DFT results

HSE06 gives ScIn3C3 (#194) a computed min. direct gap of 1.113 eV.

SOGGA11 predicts that WCoPt2 (#139) (ferromagnetic (101) planes stacked antiferromagnetically) has a highest spin magnetic moment among all atomic sites of 0.460 μ_B.

mBEEF predicts that TaMnGe (#189) has a mean density of states in a window of roughly ±0.2 eV centred on E_F of 0.780 states/eV per atom, a DOS spin polarization near E_F of -34.26 % and a highest spin magnetic moment among all atomic sites of 3.031 μ_B.

PBEsol gives ordered Cd0.75Zn0.25S0.75Te0.25 (#156) (P = 1 GPa) an atomic volume of 25.1 Å³/atom.

HSE06 gives Ir7Co (#139) a computed band gap of 0.00 eV.

PBEsol predicts that Zr2RuPt3Si4 (#115) (P = 10 GPa) has a mean density of states in a window of roughly ±0.2 eV centred on E_F of 0.329 states/eV per atom.

HSE12s gives Mn2GeSe4 (#121) (uniaxial [001] strain of -2.4%, laterally clamped) a total magnetic moment per atom of 0.00 Bohr magnetons per atom.

r2SCAN gives Pd5GeP (#123) (fixed Pd5SnP cell) an average distance from each atom to its closest neighbor of 2.549 Å and an average of the 12 shortest interatomic distances from the Ge site of 2.835 Å.

r²SCAN+D3(BJ) gives SiSSe (#3) (fixed GeSSe cell) an incompressibility of 24 GPa.

MACE-MPA-0 (machine-learned potential) predicts that AuNiSn (#189) (remark: without LO-TO splitting) has a highest phonon wavenumber at q = 0 (without LO–TO splitting) of 175 cm^-1.

SevenNet-0 (machine-learned potential) gives TiTa5NiPt (#25) an atomic volume of 16.9 Å³/atom.

PET-OMat-S (machine-learned potential) predicts that ZrTa2Fe3 (#123) has an incompressibility of 185 GPa.